{"compound": "cesium mercury manganese chloride (Cs2HgMnCl6)", "space_group": "Fm-3m", "system": "pair: Hg Mn", "method": "a learned potential", "minimum energy cost of exchanging two atoms (MLIP) [eV]": -0.11, "MLIP energy difference (most favourable other ordered configuration in a small cell minus this one) [meV atom⁻¹]": -12}
{"compound": "Mg-Pd-Hg-In compound MgPd3HgIn", "space_group": "P3m1", "system": "pair: Hg In", "method": "a learned potential", "minimum energy cost of exchanging two atoms (MLIP) [eV]": 0.04, "MLIP energy difference (most favourable other ordered configuration in a small cell minus this one) [meV atom⁻¹]": 1}